Computed values

LiMg2Pt in R-3m, Pd substituting for Pt, under +2% of biaxial strain in the (111) plane, 25% Pd by DFT-PBEsol => density of states within about 0.4 eV of the Fermi level 0.369 states/eV per atom
Ga3PAsSb in P3m1 by revPBE => density of states within about 0.4 eV of the Fermi level 0.048 states/eV per atom
TaMoN2 in Pmm2, neutral Ta on the Mo site, 32-atom supercell by revTPSS => density of states within about 0.4 eV of the Fermi level 0.372 states/eV per atom
InS in Fm-3m by DFT-PBEsol => density of states within about 0.4 eV of the Fermi level 0.445 states/eV per atom
TaWN2 in Pmm2, O substituting for N (next to 4 Ta and 2 W), with 25% oxygen by TPSS => density of states within about 0.4 eV of the Fermi level 0.524 states/eV per atom
Hf2Zr2SiN3 in C2/m by DFT-r2SCAN (remark: doubtful: the cells may differ in a second way, such as a distortion that only some of them made, so their differences needn't come from the stated change) => density of states within about 0.4 eV of the Fermi level 0.401 states/eV per atom
NaAlSi in P4/nmm, Mg substituting for Na, 25% Mg by DFT (LDA) => density of states within about 0.4 eV of the Fermi level 0.227 states/eV per atom
PtNiCuAl3 in R3m by r2SCAN+SOC => density of states within about 0.4 eV of the Fermi level 0.482 states/eV per atom
ordered Sn0.75Ge0.25 in P-4m2 by r2SCAN+rVV10 => density of states within about 0.4 eV of the Fermi level 0.067 states/eV per atom, energy of mixing from Ge and Sn in the Fd-3m structure 38.76 meV/atom
orthorhombic NiSi in Pnma by DFT-r2SCAN => density of states within about 0.4 eV of the Fermi level 0.259 states/eV per atom
Si8GeCSn6 in Cm by AM05 => density of states within about 0.4 eV of the Fermi level 0.200 states/eV per atom
ordered Zr0.5Ti0.5Se2 in P2/m, +2.4% biaxial strain in the (100) plane by optB88-vdW => density of states within about 0.4 eV of the Fermi level 0.228 states/eV per atom
NbW3Se8 in Pmm2, neutral Se vacancy (site 1 of 4), 24-atom supercell by r2SCAN+rVV10 => density of states within about 0.4 eV of the Fermi level 0.335 states/eV per atom
ZrZn3 in P6_3/mmc by DFT-PBEsol => density of states within about 0.4 eV of the Fermi level 0.395 states/eV per atom
TiW2 in Cmmm, neutral W vacancy (site 3 of 3), 36-atom supercell by DFT-r2SCAN => density of states within about 0.4 eV of the Fermi level 0.931 states/eV per atom
HfZrNbTe6, I substituting for Te (next to 1 Hf and 2 Zr) in a sheet, 1/18 substitution by DFT-PBE (remark: doubtful) => density of states within about 0.4 eV of the Fermi level 0.506 states/eV per atom